Computed values

Calculations on rock-salt MgO with 2 Cd for Mg in 16 formula units (one quasi-random cell, stress-free, space group Fmmm) with r²SCAN+rVV10 (remark: not checked against measurements) yield a Mg effective coordination number of 5.9, a largest deviation of Mg from its ideal lattice site of 0.05 Å and a largest deviation of O from its ideal lattice site of 0.17 Å.